DFT results

Crystal; Symmetry; System; Functional; Remark; Surface energy σ [J m-2]; lab value
m-ZrO2 (001) surface; -; film thickness 7.8 Å; DFT-PBEsol; -; 1.44; ZrO2 (monoclinic, P21/c): mean surface energy 2.9 J/m² (surface enthalpy, hydrated surface, averaged over facets, calorimetry on nanoparticles)
MgZnSe2; P63mc; (10-10) surface, 3.6 Å film; AM05; -; 0.35; -
GeSi2N4 (010) surface; P21/m; film thickness 4.5 Å; PET-OMat-S+D3(BJ) (machine-learned potential); -; 2.84; -
ordered MgCl1.5Br0.5 (11-20) surface; P-6m2; film thickness 6.5 Å; PBE+D3(BJ); doubtful: it includes the strain energy of another functional's geometry; 0.16; -
In5GaAs6; Cm; (010) surface, 6.5 Å film; DFT-r2SCAN; doubtful: it includes the strain energy of another functional's geometry; 0.63; -
Ag-Zn compound Ag3Zn; Pm-3m; (111) surface, film thickness 6.9 Å; PET-MAD-S 1.6 (machine-learned potential); -; 0.90; -
CuBiSCl2; Cmcm; (100) surface, 4.0 Å film; PBEsol+D3; doubtful: it includes the strain energy of another functional's geometry; 0.46; -
CaCO (100) surface; I4mm; film thickness 3.6 Å; DFT-PBE; doubtful: it includes the strain energy of another functional's geometry; 0.47; -